Computed values

1. ThGe2 in Cmmm, orthorhombic, (130) face: DFT-r2SCAN (remark: on (130), O next to Th, H to Ge and Th) barrier to splitting adsorbed H2O in r2SCAN 0.27 eV, energy of H2O's fragments side by side in r2SCAN -2.23 eV, transition-state energy for splitting H2O in r2SCAN -0.717 eV
2. Hf3Ge2 in P4/mbm, tetragonal, (100) face: DFT-r2SCAN (remark: on (100), next to Hf) barrier to splitting adsorbed H2O in r2SCAN 0.06 eV, transition-state energy for splitting H2O in r2SCAN -1.074 eV, energy of H2O's fragments side by side in r2SCAN -3.39 eV
3. HfNi3Si2 in C2/m, (11-3) surface: DFT-r2SCAN (remark: on (11−3), nearest to Hf and Ni) barrier to splitting adsorbed H2O in r2SCAN 0.45 eV, energy of H2O's fragments side by side in r2SCAN -1.96 eV, transition-state energy for splitting H2O in r2SCAN -0.703 eV
4. RuCoMn6 in Cmmm, orthorhombic, (221) face: DFT-r2SCAN (remark: on (221), O next to Mn, H to Co and Mn) barrier to splitting adsorbed H2O in r2SCAN 0.54 eV, barrier to splitting gaseous H2O in r2SCAN 0.01 eV, energy of H2O's fragments side by side in r2SCAN -2.27 eV, transition-state energy for splitting H2O in r2SCAN 0.006 eV
5. Nb2Te in C2/m, monoclinic, (001) face: DFT-r2SCAN (remark: on (001), next to Nb) barrier to splitting adsorbed H2O in r2SCAN 1.33 eV, barrier to splitting gaseous H2O in r2SCAN 0.74 eV, energy of H2O's fragments side by side in r2SCAN -0.27 eV, transition-state energy for splitting H2O in r2SCAN 0.74 eV
6. SnAlPt6 in P4/mmm, tetragonal, (112) face: DFT-r2SCAN (remark: on (112), nearest to Al and Pt) barrier to splitting adsorbed H2O in r2SCAN 0.50 eV, energy of H2O's fragments side by side in r2SCAN -0.60 eV, transition-state energy for splitting H2O in r2SCAN -0.131 eV
7. Nb6Co16Ge7 in Fm-3m, (110) surface: DFT-r2SCAN (remark: on the Co side of (110), O next to Nb, H to Co and Nb) barrier to splitting adsorbed H2O in r2SCAN 0.29 eV, energy of H2O's fragments side by side in r2SCAN -1.51 eV, transition-state energy for splitting H2O in r2SCAN -0.634 eV
8. FeMo3Ta4 in Pmmm, orthorhombic, (001) face: DFT-r2SCAN (remark: on the TaFe side of (001), O nearest to Ta, H to Fe) barrier to splitting adsorbed H2O in r2SCAN 0.37 eV, transition-state energy for splitting H2O in r2SCAN -0.42 eV
9. Ti2WGa in Fm-3m, (110) surface: DFT-r2SCAN (remark: on (110), next to Ti) barrier to splitting adsorbed H2O in r2SCAN 0.44 eV, transition-state energy for splitting H2O in r2SCAN -0.464 eV
10. Pd7Te in Fm-3m, cubic, (111) face: DFT-r2SCAN (remark: on the Pd side of (111), next to Pd) barrier to splitting adsorbed H2O in r2SCAN 1.12 eV, barrier to splitting gaseous H2O in r2SCAN 0.69 eV, energy of H2O's fragments side by side in r2SCAN -0.15 eV, transition-state energy for splitting H2O in r2SCAN 0.689 eV
11. Mo3Ta2 in I4/mmm, tetragonal, (110) face: DFT-r2SCAN (remark: on (110), O next to Ta, H to Mo and Ta) barrier to splitting adsorbed H2O in r2SCAN 0.21 eV, transition-state energy for splitting H2O in r2SCAN -0.546 eV
12. Ti2Zr2C3 in C2/m, monoclinic, (101) face: DFT-r2SCAN (remark: on (101), nearest to Ti) barrier to splitting adsorbed H2O in r2SCAN 0.06 eV, transition-state energy for splitting H2O in r2SCAN -0.84 eV